Computed values

Within HSE06, the ZnBeS2 (010) surface (Pna2_1) (top layer S, then ZnBe, from the bulk band edges) is found to have an ionization potential of 6.8 eV.
Within r2SCAN with HSE06 band edges, a V_{P} center in AgPS (Pnma) is found to have a 0–0 transition energy for hole capture starting from charge state 0 of 0.49 eV, an E_rel (h⁺ capture at q = 0) of 0.46 eV, an average phonon energy for hole capture in charge state 0 of 22 meV, a lower bound on the Huang–Rhys factor S for hole capture in charge state 0 of 21.1 and a ΔE_b (classical, nonradiative hole capture, q = 0) of 0.00 eV.
Within r2SCAN+rVV10 with HSE06 band edges, a V_{Se} center in Mg2Ga2SeS4 (P-3m1) (in the growth that favours it most) (remark: further charges may be stable) is found to have a formation energy with the Fermi level at midgap of 1.03 eV.
Within r2SCAN, the YPt5Al2 (103) surface (I4/mmm) (top layer Pt, then Y) is found to have a workfunction of 3.6 eV.
Within r2SCAN+rVV10, the Sc5Sb4Te (010) surface (Immm) (top layer Sc5Sb4Te, then Sc5Sb4Te) is found to have a workfunction of 3.9 eV.
Within r2SCAN with HSE06 band edges, a La_{i} center in orthorhombic perovskite LaYO3 is found to have a (+3/+2) charge transition level above the VBM of 4.15 eV, a (+3/+2) charge transition level below the CBM of 2.16 eV, an acceptor ionization energy (0/-1) of 4.61 eV, a (0/-1) charge transition level below the CBM of 1.70 eV, a (-1/-3) charge transition level above the VBM of 5.13 eV and a (-1/-3) charge transition level below the CBM of 1.18 eV.
Within r2SCAN with HSE06 band edges, a C_{O} center in β-AgVO3 (Cm) (site 2a at 0.43 0 0.85) is found to have a N_unpaired (q = +4) of 0.00, a N_unpaired (q = +3) of 1, a N_unpaired (q = +2) of 0.00, a N_unpaired (q = +1) of 1, a N_unpaired (q = 0) of 0.00 and a N_unpaired (q = -1) of 1.
A small hole polaron in Y3InO6 (R-3) was studied in r2SCAN, where its polaron binding energy equals 0.44 eV, its level position above the VBM equals 1.20 eV and its lattice deformation energy equals 0.76 eV.
the cubic ZnIn2S4 (211) surface (top layer a half-occupied layer of InS2, then ZnInS2) was studied in r2SCAN, where its outward displacement of the outermost In atoms relative to the slab centre equals -1.93 Å and its outward displacement of the outermost S atoms relative to the slab centre equals 0.37 Å.
Within r2SCAN, a neutral V_{N} center in MgGa2SiN4 (I-42m) (N-rich) is found to have a formation enthalpy of 4.8 eV.
A V_{O} center in Ag2Ta4O11 (R-3c) (site 36f at 0.03 0.28 0.53) was studied in DD-RSH-CAM (remark: further charges may be stable), where its (+2/0) charge transition level above the VBM equals 3.61 eV and its (+2/0) charge transition level below the CBM equals 1.48 eV.
Within r2SCAN with HSE06 band edges, a V_{Be} center in BeZnSi2P4 (I-4) (in the growth that favours it most) (remark: further charges may be stable) is found to have a ΔE_f(q = +2) with the Fermi energy at the VBM of 1.71 eV, a ΔE_f(q = +1) with the Fermi energy at the VBM of 2.43 eV, a ΔE_f(q = 0) with the Fermi energy at the VBM of 2.87 eV, a ΔE_f(q = -1) with the Fermi energy at the VBM of 3.19 eV and a ΔE_f(q = -2) with the Fermi energy at the VBM of 3.87 eV.
Within r2SCAN+rVV10, the (111) surface of antiperovskite Ba3SnO (Pm-3m) (ending in half a plane of O over Ba3Sn) is found to have an outward displacement of the outermost O atoms relative to the slab centre of -0.54 Å.
Within r2SCAN, the Mn2FeAl3 (100) surface (P4/mmm) (top layer a half-occupied layer of Mn2Fe, then 3 Al) is found to have a workfunction of 4.2 eV.
Li on Mg's site in SrMg2Sb2 (P-3m1) was studied in r2SCAN+rVV10 with HSE06 band edges, where its acceptor ionization energy (0/-1) equals 0.04 eV and its (0/-1) charge transition level below the CBM equals 1.47 eV.
A Cl_{S} center in monoclinic Ga2S3 (Cc) (site 4a at 0.2 0.09 0.63, in the growth that favours it most) was studied in r2SCAN with HSE06 band edges, where its ΔE_f(q = +1) with the Fermi energy at the VBM equals -0.89 eV, its ΔE_f(q = -1) with the Fermi energy at the VBM equals 3.46 eV, its ΔE_f(q = -2) with the Fermi energy at the VBM equals 6.69 eV and its ΔE_f(q = -3) with the Fermi energy at the VBM equals 9.96 eV.
Within r2SCAN with HSE06 band edges, a Zn_{Sc} center in Sc2S3 (Fddd) (site 16g at 0.12 0.12 0.04) (remark: further charges may be stable) is found to have a (+1/-1) charge transition level above the VBM of 0.36 eV and a (+1/-1) charge transition level below the CBM of 1.63 eV.
A random alloy of ScMn0.5Ag0.5Ge (P-62m) was studied in r2SCAN, where its ΔH_mix equals 14.1 meV per atom, its mixing enthalpy interaction parameter equals 0.169 eV per shared site, its calculated density equals 6.16 g/cc and its excess volume relative to Vegard's law equals 0.3 %.
Within r2SCAN, the (Ba_{Hf}–Ba_{Hf}) defect complex in monoclinic HfO2 is found to have an E_b (isolated defects minus complex) for (Ba_{Hf}–Ba_{Hf})^{-4} formed from Ba_{Hf}^{-2} + Ba_{Hf}^{-2} of 0.47 eV.
Within HSE06, the CaZrO3 (10-11) surface (R-3c) (top layer O, then Zr, from the bulk band edges) is found to have an ionization potential of 7.6 eV.
Within PBE0, the (Si_{Hf}–Y_{Hf}) defect complex in zircon-type HfSiO4 is found to have an acceptor ionization energy (0/-1) of 1.52 eV, a (-1/-2) charge transition level above the VBM of 5.63 eV and a (-2/-3) charge transition level above the VBM of 6.25 eV.
N on O's site in LiNbO3-type ZnGeO3 (R3c) was studied in HSE06, where its (+1/0) charge transition level above the VBM equals 0.72 eV, its donor ionization energy (+1/0) equals 2.95 eV, its acceptor ionization energy (0/-1) equals 2.06 eV and its (0/-1) charge transition level below the CBM equals 1.62 eV.
Within r2SCAN, the MgZnS2 (001) surface (P-4m2) (top layer a half-occupied layer of Zn, then S, from the bulk band edges) is found to have an ionization potential of 6.4 eV.
Within r2SCAN with HSE06 band edges, an Al_{P} center in Sr3Al2P4 (C2/c) (site 8f at 0.12 0.32 0.02, in the growth that favours it most) is found to have a ΔE_f(q = +4) with the Fermi energy at the VBM of -0.17 eV, a ΔE_f(q = +3) with the Fermi energy at the VBM of 1.07 eV, a ΔE_f(q = +1) with the Fermi energy at the VBM of 1.62 eV, a ΔE_f(q = 0) with the Fermi energy at the VBM of 2.22 eV, a ΔE_f(q = -1) with the Fermi energy at the VBM of 3.29 eV and a ΔE_f(q = -2) with the Fermi energy at the VBM of 5.07 eV.